DFT results

EuMnO$_2$ [R-3m] by PBE (remark: not the ground state) -> mean Fermi speed 1.343 10⁵ m/s, largest atomic spin magnetic moment 6.465 Bohr magnetons
hafnium monosilicide [Fm-3m] by PBE (remark: doubtful) -> mean Fermi speed 4.179 10⁵ m/s
vanadium mononitride [P-6m2], on the lattice of NbN by revPBE -> mean Fermi speed 1.910 10⁵ m/s
HfMoN$_2$ [P-3m1], -1% biaxial strain in the (11-20) plane by PBE (remark: doubtful) -> mean Fermi speed 3.394 10⁵ m/s
HfZrN2 [P-6m2] by revPBE (remark: doubtful) -> mean Fermi speed 4.599 10⁵ m/s
VNiCu [Imm2], -1.5% uniaxial strain along [001] by PBEsol -> mean Fermi speed 3.611 10⁵ m/s, strain energy 2.322 meV/atom, longitudinal stress in uniaxial tension (+) or compression (−) -4.381 GPa
hafnium(IV) telluride [P-3m1] by revTPSS (remark: doubtful) -> mean Fermi speed 5.191 10⁵ m/s
TiS2 [P-3m1], +1% biaxial strain in the (0001) plane by PBE+D3(BJ) -> mean Fermi speed 3.114 10⁵ m/s, strain energy 1.589 meV/atom, average in-plane stress (tensile positive) 1.664 GPa